Calculated properties

According to r2SCAN+rVV10, HCl-modified wurtzite ZnO(101̄0) (1.5 molecules/nm² adsorbed on the clean surface) (1.34 nm² surface cell) (remark: from a provisional projection) has a pre-modification mean ICOHP of the back bonds to O that survive, at surface Zn that becomes bonded to 1 added Cl of -2.42 eV and a mean ICOHP of the intact Zn–O back bonds after modification, for surface Zn bonded to 1 added Cl of -1.82 eV. According to r2SCAN+rVV10, the initially bare monoclinic HfO₂ (1̄11) surface at a HF coverage of 3.1 nm⁻² (1.31 nm² surface cell) (remark: a rebuilt layer, which a real surface needn't reach; from a provisional projection) has a pre-modification mean ICOHP of the back bonds to O that survive, at surface Hf that becomes bonded to 1 added F of -4.84 eV and a mean ICOHP of the intact Hf–O back bonds after modification, for surface Hf bonded to 1 added F of -4.33 eV. According to r2SCAN+rVV10, the hydroxylated MgO(111) surface (13.1 bridging OH per nm²) after adsorption of 2.2 HF per nm² (0.92 nm² surface cell) (remark: a rebuilt layer, which a real surface needn't reach; from a provisional projection) has a pre-modification mean ICOHP of the back bonds to O that survive, at surface Mg that becomes bonded to 1 added F of -1.42 eV and a mean ICOHP of the intact Mg–O back bonds after modification, for surface Mg bonded to 1 added F of -1.44 eV. At the r2SCAN+rVV10 level, α-cristobalite SiO2(101) with 4.9 single silanols per nm², after adsorbing 4.9 HCl per nm² (1.63 nm² cell) (remark: from a provisional projection) shows a pre-modification mean ICOHP of the back bonds to O that survive, at surface Si that becomes bonded to 1 added Cl of -9.00 eV and a mean ICOHP of the intact Si–O back bonds after modification, for surface Si bonded to 1 added Cl of -8.86 eV.